DFT results

At the HSE level, the (100) surface of K3AuO in Pm-3m (ending in KAu over K2O, from the bulk band edges) shows an IP of 3.40 eV.

According to HSE, a F substitutional on Se in CaCuSe2TeY in Cmcm, orthorhombic has a (+/0) defect level above the top of the valence band of 1.42 eV and a donor ionization energy (+/0) of 0.04 eV.